DFT results

r²SCAN+rVV10//rev-vdW-DF2 run on CH3CH(C)NC(CH3)N(a) → CH3C(N)N(a) + CH3CHC(a) on the cobalt (0001) surface (remark: not checked against measurements) finished: ΔE_r (each adsorbed species calculated separately) = -0.38 eV
ωB97M(2)//PBE0-D3(BJ) run on the gas-phase reaction ScCl2(NEtMe) → ScCl2 + NEtMe (remark: not checked against measurements) finished: bond dissociation enthalpy at 298 K = 376.1 kJ/mol
ωB97M(2)//PBE0-D3(BJ) run on the gas-phase reaction Ta(NEt)(OtBu)3 → Ta(NEt)(OH)(OtBu)2 + Me2C=CH2 (remark: not checked against measurements) finished: one-step enthalpy of the transition state relative to the reactants at 298 K = 239.5 kJ/mol
optB88-vdW//r²SCAN+rVV10 run on amorphous HfO2 with 6.7 OH per nm², reaction C2H5* → C2H4 + H* at a full inhibitor layer of iodoethane (bound by EtI → C2H5* + I*; 1.7 per nm²), 1.19 nm² cell (remark: r2SCAN+rVV10 missed its lab check on layers' densities and losses; one patch of a glass that a learned potential made) finished: barrier height = 1.90 eV, ΔE_rxn to the adsorbed products = 0.97 eV, reaction energy to the separated products = 1.50 eV, energy cost of desorbing the volatile by-product = 0.53 eV
ωB97M-V//ωB97X-D3(BJ) run on gaseous CF3CH2CHF (remark: not checked against measurements) finished: IE_ad = 8.39 eV
transition-state theory on ωB97M-V//r²SCAN+rVV10 run on non-crystalline SiO2 with 4.1 surface OH groups per square nanometer, reaction O-[C4H12NSi]* + Ti(NMe2)4 → O-Ti(NMe2)3* + [C4H12NSi]NMe2 (Ti(NMe2)4 = tetrakis(dimethylamido)titanium) at a full inhibitor layer of bis(dimethylamino)dimethylsilane (bound by SiMe2(NMe2)2 + H* → SiC4H12N* + C2H7N; 2.1 per nm²), 1.45 nm² slab cell, gas phase at 10 Pa (remark: not checked against measurements; an unconfirmed saddle; one patch of a glass that a learned potential made; the slab has a lower form; with estimated vibrations) finished: log10 of the net rate per site in s⁻¹ at 150 °C, ignoring competing reactions = -20.9, log10 of the net rate per site in s⁻¹ at 250 °C, ignoring competing reactions = -17.7, log10 of the net rate per site in s⁻¹ at 350 °C, ignoring competing reactions = -15.4
r²SCAN+rVV10 run on Zn-doped wurtzite BeO with Zn on 41.7% of cation sites, zero stress, one Be28Zn20O48 special quasirandom structure (SQS), single-domain (remark: not checked against measurements) finished: piezoelectric modulus e33 = 0.86 C/m2, piezoelectric modulus e31 = -0.41 C/m2, piezoelectric modulus e15 = -0.25 C/m2, substrate-clamped piezoelectric coefficient (e31,f) = -0.71 C/m2
RPBE//rev-vdW-DF2 run on bond scission of adsorbed SiH3N(CH3)2 that gives N(CH3)2* and SiH3* on Si-terminated WSi2(112) with the tetragonal crystal structure (remark: not checked against measurements) finished: ΔE_r (each adsorbed species calculated separately) = -0.98 eV
ωB97X-D3(BJ) run on gaseous WO⁺, quartet, cation of: tungsten monoxide finished: W–O interatomic distance = 1.631 Å
ωB97M-V//ωB97X-D3(BJ) run on reaction of SiCl4 with (CH3)3CNH2 to form SiCl3NHC(CH3)3 and HCl in the gas phase finished: enthalpy change from reactants to products at 298 K = 7.3 kJ/mol, ΔG_r at 1 bar and 100 °C = 12.3 kJ/mol, ΔG_r at 1 bar and 200 °C = 14.2 kJ/mol, ΔG_r at 1 bar and 300 °C = 16.0 kJ/mol, ΔG_r at 1 bar and 400 °C = 17.8 kJ/mol
r²SCAN+rVV10 run on monolayer MoS2, with one top S in 16 missing, etch step Br2(g) → Br (held as an anion, near the surface but with no covalent bond to it) + Br (on 3 Mo) (Br2 breaking its Br-Br bond), in-plane cell area of 1.40 nm² finished: zero-point vibrational energy (ZPVE) contribution to the reaction energy from isolated reactants to product = 0.03 eV
ωB97M-V//r²SCAN+rVV10 run on amorphous InGaZnO4 with 6.9 OH per nm², reaction O-H* + Si(OEt)4 → O-Si(OEt)3* + EtOH (first ligand exchange), 1.16 nm² cell (remark: r2SCAN+rVV10 missed its lab check on barriers; one patch of a glass that a learned potential made) finished: transition-state energy relative to the separated reactants = -0.53 eV, activation energy of the reverse reaction starting from the adsorbed products = 1.26 eV, energetic span δE, max(E_j − E_i) with state j after state i, desorption included = 0.75 eV